Calculated properties

| formula | symmetry | case | theory | remark | result | measured |
|---|---|---|---|---|---|---|
| V2GaN | P63/mmc | (10-10) surface | DFT (r2SCAN) | - | E$_{ad}$ (intact H$_2$, r2SCAN) -0.32 eV | - |
| Sc$_2$Ni$_3$Si | P6$_3$/mmc | - | DFT (r2SCAN) | - | ΔE$_f$ -0.7 eV per atom | - |
| La12In20O47Te | P1 | - | hybrid DFT (HSE06) | - | atomic volume 15 Å³/atom | - |
| radium difluoride | Fm$\bar{3}$m | - | hybrid DFT (HSE06) | - | ΔE$_f$ -3.9 eV per atom | - |
| NaLiO | P4/nmm | (001) surface | DFT (r2SCAN) | - | ionization energy 2.6 eV | - |
| Al2(CN2)3 | R-3c | (01-12) surface | r²SCAN+rVV10 | - | surface formation energy 0.7 J/m2 | - |
| Pt3B | P6322 | - | DFT (r2SCAN) | - | K$_0$ 249 GPa | - |
| Ta$_2$CAs | P6$_3$/mmc | (0001) slab | DFT (r2SCAN) | - | r²SCAN ΔE$_{ads}$(O) -2.189 eV | - |
| UPtZn | Pnma | spin polarization neglected | DFT (r2SCAN) | - | ΔE$_f$ -0.5 eV per atom | - |
| L21 Ru$_2$FeSi | - | (110) slab | r²SCAN+rVV10 | - | surface formation energy 2.8 J/m2 | - |
| Ti$_4$FeNi | F$\bar{4}$3m | - | DFT (r2SCAN) | - | site magnetic moment (max.) 2.16 Bohr magnetons; net magnetization 0.03 T; spin polarization ratio at the Fermi energy (absolute value) 23 %; FM stabilisation energy against the most favourable competing order 24 meV per magnetic atom | - |
| wadsleyite-type dicobalt silicate | - | - | r²SCAN+U | - | modulus of rigidity 83 GPa; modulus of elasticity in tension 218 GPa | Co2SiO4 (phase not stated): shear modulus = 62 GPa (300 K, isotropic average) |
| Nb3Sb2Te5 | I-43m | (110) surface | r²SCAN+rVV10 | may be polar | surface formation energy 1.1 J/m2 | - |
| chalcopyrite-type zinc tin diphosphide | - | (110) slab | DFT (r2SCAN) | - | surface formation energy 0.8 J/m2 | - |
| Hf2Ti2C3 | C2/m | - | DFT (r2SCAN) | - | magnetic moment per atom 0.0 μ_B/atom | - |
| ZrTi$_2$Ni$_9$ | R$\bar{3}$m | (02$\bar{2}$1) slab, spin polarization neglected | DFT (r2SCAN) | - | surface formation energy 2.4 J/m2 | - |
| BaRh$_5$P$_2$ | Immm | (103) slab | DFT (r2SCAN) | - | surface formation energy 1.3 J/m2 | - |
| Li$_3$PaS$_4$ | P2/c | - | r²SCAN+rVV10 | - | atomic volume 19 Å³/atom | - |
| KLi2SbS4 | I-42m | - | r²SCAN's harmonic phonons | - | zero-point correction to E$_g$ from r2SCAN phonons, excluding lattice expansion -251 meV; electron–phonon band gap shift at 300 K from r2SCAN phonons, excluding thermal expansion -419 meV | - |
| Ba$_5$InIr$_4$O$_{18}$ | P1 | - | DFT (r2SCAN) | - | modulus of rigidity 25 GPa; modulus of elasticity in tension 64 GPa | - |
| NdMg$_5$Ni | Cmcm | (011) slab, spin polarization neglected | DFT-PBEsol | - | surface formation energy 1.0 J/m2 | - |
| Sm3InS6 | Pnnm | - | DFT (r2SCAN) | - | modulus of rigidity 41 GPa; modulus of elasticity in tension 105 GPa | - |
| BiGeTe$_3$ | R$\bar{3}$ | - | hybrid DFT (HSE06) | - | HSE06 energy gap of a single layer in vacuum 1.63 eV | - |
| chalcopyrite ZnGeP2 | I-42d | - | r²SCANh | - | theoretical band-gap energy 1.9 eV | band gap = 2.2 eV |